When an isolated Co atom on Pt(111) precovered with 1/4 monolayer of I is calculated with DFT-PBEsol (remark: the adatom is metastable, as it's lower once it enters or rearranges the surface; the added element's arrangement is assumed), the distance to the nearest Pt atom (at its lowest site) is 2.39 Å, the height above the clean surface's outermost atom (at its lowest site) is -0.29 Å, the Bader charge (at its lowest site) is 0.52 e and the magnitude of its Hirshfeld spin moment (at its lowest site) is 1.92 μB.